Simulation summary

## MgTi2MnIr2Ga2 [P-4m2]
r2SCAN results
Drude plasma energy ħΩ_p: 0.41 eV
Fermi-surface rms average of v_F: 1.18 ×10⁵ m/s
ρ_0 × λ: 380 ×10⁻¹⁶ Ω m²
ħω_p,min: 0.21 eV
maximum Drude plasma frequency: 0.48 eV
product of resistivity and electron mean free path along the most favourable axis: 287 ×10⁻¹⁶ Ω m²